formula  symmetry  system  functional  remark  result
fluorite ceria  -  Ar interstitial  r²SCAN with HSE06 band edges  the carriers may be the host's own; a lower state may be missing; the guest may have taken a host atom's site; a further charge may be stable  highest stable defect charge state 2 e
Ir(CH2CHCH2)(CO)3 adsorbed on Ir(211) precovered with 7.7 CO per nm²  -  1.82 nm² cell  rev-vdW-DF2  an adsorbed state may be short-lived; it may split as it lands  net atoms-in-molecules (AIM) charge of the adsorbate -0.14 e; change in work function due to adsorption -0.19 eV; highest harmonic vibrational frequency of the adsorbate 3116 1/cm
zinc blende GeSi  -  substitutional Cr impurity at the Si site, an ordered alloy, charge -1, spin 3/2, about C3v symmetry, nucleus: Si with 4 Ge at 2.37 to 2.40 Å, 4.07 Å from the atom with the most spin, mean of 3 alike  HSE06 hybrid DFT  may be spin-contaminated; the isotropic part lacks core polarization  Si-29 contact hyperfine constant -12.3 MHz; axial component b of the ²⁹Si hyperfine tensor (A∥ = a + 2b) -0.80 MHz
hexagonal lanthanum oxide  P$\bar{3}$m1, no. 164  defect pair of a H interstitial and a substitutional Hf impurity at the La site, charge -1, spin 1/2, about Cs symmetry, nucleus: La with 7 O at 2.32 to 2.79 Å, 3.86 Å from the atom with the most spin, mean of 2 alike  r²SCAN on HSE06 geometries  hardly checked against measurements for such a metal; a lower, rearranged state exists; the cell is far too small for this state; the orbital term is left out, and may be large; the isotropic part lacks core polarization  isotropic part of the ¹³⁹La hyperfine tensor 19.7 MHz; ¹³⁹La dipolar hyperfine term A$_{dip}$ (A∥ = A$_{iso}$ + 2A_dip) -0.40 MHz
amorphous In-Ga-Zn oxide (In:Ga:Zn = 2:3:1)  -  O atom (bonded to 1 In and 2 Ga; 2.85 Å from the defect) at interstitial H (charge -1; as a hydroxyl; nearest metals Ga at 2.4 Å, Ga at 2.8 Å, Zn at 2.8 Å, In at 2.9 Å and In at 3.1 Å)  r2SCAN meta-GGA  such values missed their lab check; a learned potential made the glass; it may ionize in a larger cell; metals trap two of the electrons, and in HSE06 such forms are almost never as stable as charge +1; includes a lasting rearrangement of the glass  ¹⁷O quadrupolar coupling constant C_Q 5.49 MHz; asymmetry parameter η of the electric field gradient tensor 0.39
In$_2$O$_3$ in the amorphous phase  -  In atom (bonded to 5 O; to 6 O without the defect; 2.87 Å from the defect) at an O vacancy holding two H (charge 0; as two H on metals; the missing O was bonded to 4 In; nearest metals In at 2.1 Å, In at 2.2 Å, In at 2.4 Å, In at 2.9 Å and In at 3.9 Å)  r2SCAN meta-GGA  such values missed their lab check, which had only other elements; a learned potential made the glass; the sign means little, as η is near 1  ¹¹⁵In nuclear quadrupole coupling constant (C_Q) 249 MHz; asymmetry parameter η of the electric field gradient tensor 0.97
rhombohedral IGZO  R3m, no. 160  cleavage on the (0001) plane, cation-ordered R3m, cut at an interlayer spacing of 1.96 Å, O termination opposite Ga plus O termination  PBEsol on rescaled r²SCAN geometries  not checked against measurements; may depend on the slab's thickness  unrelaxed work of separation (both surfaces combined) 3.88 J m-2
extra O atom at an interstitial site near the amorphous HfO$_2$/amorphous In$_3$GaZn$_2$O$_8$ interface  -  4.3 Å into the amorphous In3GaZn2O8 from interface 2, bonded to 2 In + 2 Zn at charge +2, bonded to 3 In + 1 Zn at charge -2, Fermi level at the VBM of amorphous In3GaZn2O8, against O2 molecules  HISS  one site in one model; not checked against measurements  formation energy, charge state 0 1.06 eV
a-In–Ga–Zn–O with cation ratio In:Ga:Zn = 4:1:1  -  O atom (bonded to 3 In and 1 Zn; to 3 In without the defect; 2.82 Å from the defect) at interstitial H (charge -1; as H on metal; nearest metals Zn at 1.7 Å, In at 1.8 Å, Ga at 2.8 Å, In at 3.3 Å and In at 3.4 Å)  HSE06 on r²SCAN geometries  such values missed their lab check; a learned potential made the glass; usually not the lowest form at this charge  ¹⁷O quadrupolar coupling constant C_Q 3.01 MHz
rutile GeO2  P42/mnm  F on O's site next to Ga on Ge's site, charge 0  r2SCAN meta-GGA  -  O Bader charge (one atom, 1.9 Å from the defect center) -1.29 e; O Bader charge averaged over 2 atoms located 2.1 Å from the center of the defect -1.29 e; O Bader charge (one atom, 2.3 Å from the defect center) -1.30 e; Ge Bader charge (one atom, 2.3 Å from the defect center) 2.60 e; Ge Bader charge (one atom, 2.8 Å from the defect center) 2.59 e; O Bader charge averaged over 5 atoms located 2.9 Å from the center of the defect -1.29 e
the first transition state in the aqueous cleavage of the Sc-N bond of Sc(OH)F(H2O)-NHSc(OH)2(H2O) (a cluster model of ScN) by F⁻  -  3 further explicit waters, etchant at 1 mol/L, a path on which the metal first binds the new group; at this point: Sc-F forms  B3LYP-D4/C-PCM  -  Sc–N distance to the leaving group 2.206 Å; magnitude of the imaginary vibrational frequency 120 1/cm; Sc···F distance for the bond being formed 2.650 Å; attack angle relative to the bond to the leaving group 99 °
β-Si3N4(0001) with 6.0 NH2 and 6.0 NH per nm²  -  band of the rock of BH2 bonded to B and N (one mode per cell) at the reacting site after the step N-H* + B2H6 → N-B2H5* + H2, 1.5 nm² cell  r²SCAN+rVV10  the product may have lower forms  contribution of the assigned motion to the band 59 %